Computed values

Task: estimate the DFT (r2SCAN) result for Pt-segregated Mo(110)/TiN(001) coincidence interface (most favorable segregation site, 1 solute per 0.84 nm², supercell with 12:10 surface cells, rotation angle 26.2°, in-plane strains in TiN of -1.9% and -4.1%) (remark: an idealized interface, with no sites tried inside the TiN).
Answer: r_min(Pt–N) measured from the solute 2.18 Å, r_min(Pt–Mo) measured from the solute 2.63 Å, r_min(Pt–Ti) measured from the solute 2.78 Å, Pt solute charge from Bader analysis -1.15 e and Voronoi polyhedral volume of the Pt solute atom 16.9 Å^3